When the (0001) surface of Sm18Si4As17 (R-3m) is calculated with r²SCAN, the surface energy σ is 0.7 J/m^2. When the (100) surface of Al4BiSb3 (P-43m) is calculated with r2SCAN+rVV10, the surface energy σ is 0.9 J/m^2.